First-principles data

According to HSE06, the (010) surface of GeSiN2O (Cm) (7.5 Å film) has a calculated smallest direct gap of 2.958 eV. At the PBE level, a (11$\bar{2}$0)-oriented C1 Ge1 Si1 Sn1 surface (#156) (7.5 Å film) shows a mean distance to the nearest neighbour of 2.064 Å, a distance between the film's outermost nuclei of 6.940 Å and a shortest distance between two atoms of 1.784 Å.